DFT results

A W dopant on a Pd site (W<sub>Pd</sub>) in cubic PdAl<sub>2</sub> [Fm-3m] (sublattice concentration 1/16) was studied in DFT (LDA) (remark: doubtful), where its electronic density of states near the Fermi level (within about 0.4 eV) equals 0.380 states/eV per atom.
Within N12, Ti3AlGa [Cm] is found to have an electronic density of states near the Fermi level (within about 0.4 eV) of 1.004 states/eV per atom, a near-E<sub>F</sub> spin polarization of -0.37 % and a largest atomic spin magnetic moment of 0.037 Bohr magnetons.